Calculated properties

ωB97X-D3(BJ) gives the gas-phase ligand exchange RuOF4 + AlH(CH3)2 → RuH(O)F3 + Al(CH3)2F a R_Ru–F (reacting bond in reactant 1) of 1.83 Å, a Ru-F Mayer BO (reacting bond, reactant 1) of 0.83, a Ru Hirshfeld charge (first reactant) of 1.00 e, a length of the reacting Al–H bond in the second reactant of 1.59 Å, a Mayer's bond order for the reacting aluminum-hydrogen bond in the second-listed reactant of 0.94 and a Hirshfeld charge of the aluminum atom in the second reactant of 0.55 e.